Computed values

1. Bi2TaNbO8 (Pm): PBEsol0 (remark: doubtful: it includes the strain energy of another functional's geometry) energy of mixing from BiTaO4 and BiNbO4 in the Pmn21 structure -0.706 meV/atom